Calculated properties

formula & symmetry & functional & result \\
\hline
RbAu₂SbSe₄ & I222 & r2SCAN+rVV10 & minimum Au–Se interatomic distance 2.43 Å; minimum Sb–Se interatomic distance 2.52 Å; minimum Rb–Se interatomic distance 3.59 Å \\
Sr₂MgPd₄Sn₃ & P-4m2 & r2SCAN meta-GGA & minimum Pd–Sn interatomic distance 2.65 Å; minimum Mg–Pd interatomic distance 2.70 Å; minimum Sr–Pd interatomic distance 3.49 Å \\
ordered Cs₀.₅K₁.₅Te & Pmc2₁ & r2SCAN+rVV10 & minimum K–Te interatomic distance 3.37 Å; minimum Cs–Te interatomic distance 3.80 Å \\
MnGa₂TeO₈ & Cmmm & r2SCAN+U & minimum Mn–O interatomic distance 1.87 Å; minimum Ga–O interatomic distance 1.90 Å; minimum Te–O interatomic distance 1.92 Å \\
Nb5FeRu10B4 & P4/m & r2SCAN meta-GGA & minimum Ru–B interatomic distance 2.14 Å; minimum Fe–Ru interatomic distance 2.57 Å; minimum Nb–Ru interatomic distance 2.62 Å; minimum Nb–B interatomic distance 2.64 Å \\
YW₃B₄ & Pmm2 & r2SCAN meta-GGA & shortest B–B distance 1.75 Å; minimum W–B interatomic distance 2.24 Å; minimum Y–B interatomic distance 2.63 Å \\
BaSc₄Si₅O₁₇ & P2₁/m & r2SCAN meta-GGA & minimum Si–O interatomic distance 1.60 Å; minimum Sc–O interatomic distance 2.05 Å; minimum Ba–O interatomic distance 2.68 Å \\
Sr₄LaZn₅ & P4/mmm & r2SCAN meta-GGA & minimum La–Zn interatomic distance 3.24 Å; minimum Sr–Zn interatomic distance 3.34 Å \\
K3YU2S6 & C2/m & r2SCAN+rVV10 & minimum Y–S interatomic distance 2.77 Å; minimum U–S interatomic distance 2.82 Å; minimum K–S interatomic distance 3.17 Å \\
TeO3 & Pna21 & r2SCAN meta-GGA & minimum Te–O interatomic distance 1.89 Å \\
Na₂PbUF₈ & Pmmm & r2SCAN+U & minimum U–F interatomic distance 2.22 Å; minimum Na–F interatomic distance 2.31 Å; minimum Pb–F interatomic distance 2.47 Å \\
BaMoFeP₂ & I-4m2 & r2SCAN meta-GGA & minimum Fe–P interatomic distance 2.38 Å; minimum Mo–P interatomic distance 2.38 Å; minimum Ba–P interatomic distance 3.37 Å \\